Pd4S [P-421c], +2% uniaxial strain along [110] / SevenNet-l3i5 (machine-learned potential) (remark: without LO-TO splitting) / highest phonon wavenumber at q = 0 (without LO–TO splitting) 266 cm⁻¹
TiMo2TaSi4 [Pmm2], +3% uniaxial strain along [010], other dimensions held / PET-OMAD-S (machine-learned potential) / strain energy 13.85 meV/atom / uniaxial normal stress (compression negative) 9.694 GPa
LuZn2In [Fm-3m] / PBEsol / lowest zone-center optical phonon frequency (negative if imaginary) 113.8 cm⁻¹ / λ_e-ph 0.249 / electron mean free path at 300 K 13.90 nm
MgPb3S2Se2 [R3m] / HSE06 / calculated min. direct gap 1.012 eV / reciprocal of the direction-averaged inverse hole effective mass 0.190 m₀